{"formula": "As4CdIn4Se(11-20) slab", "sg": "R3m", "case": "8.6 Å slab", "xc": "DFT-HSE06", "electron affinity χ [eV]": 3.94}
{"formula": "AlBaCuSi2(100) slab", "sg": "I-4m2", "case": "4.3 Å slab", "xc": "vdW-DF3-opt1", "density of electronic states g(E) within roughly 0.2 eV on either side of the Fermi level [states/eV per atom]": 0.531}
{"formula": "HgMgP4Si2", "sg": "I-4", "xc": "WC", "remark": "doubtful: it includes the strain energy of another functional's geometry", "formation enthalpy [eV/atom]": -0.27}
{"formula": "Si2C (disilicon carbide)", "sg": "I4_1/amd", "xc": "DFT-HSE06", "remark": "doubtful: it includes the strain energy of another functional's geometry", "formation enthalpy [eV/atom]": 0.21}
{"formula": "FeLa2LiO6", "sg": "R-3", "xc": "AM05", "remark": "not the ground state", "largest local magnetic moment (spin contribution) [Bohr magnetons]": 2.269}
{"formula": "Te3Ti2", "sg": "R-3", "case": "As substitutional on Te (AsTe), 1 of 18 replaced", "xc": "DFT (LDA)", "remark": "doubtful: it includes the strain energy of another functional's geometry", "energy of substitution [eV]": 0.19}
{"formula": "GeSi2Sn3", "sg": "Cm", "xc": "PET-OMat-S (machine-learned potential)", "lowest optical phonon frequency at Γ (imaginary shown as negative) [cm⁻¹]": 51.80}
{"formula": "HgTl(110) slab", "sg": "Pm-3m", "case": "5.3 Å slab", "xc": "vdW-DF", "surface energy per unit area [J/m^2]": 0.37}
{"formula": "Ca2BiSbO7", "sg": "Imma", "xc": "SOGGA11", "atomic volume [A^3/atom]": 14.1}
{"formula": "Y5CS5", "sg": "C2/m", "case": "(100) surface, 11.5 Å film", "xc": "DFT-PBEsol", "WF [eV]": 3.51}
{"formula": "RbAgO2", "sg": "C2/c", "case": "(100) surface, 13.1 Å film", "xc": "HISS", "remark": "doubtful: it includes the strain energy of another functional's geometry", "surface energy per unit area [J/m^2]": 0.42}
{"formula": "La5RuSe4", "sg": "I4/m", "xc": "vdW-DF-cx", "calculated band gap [eV]": 0.00}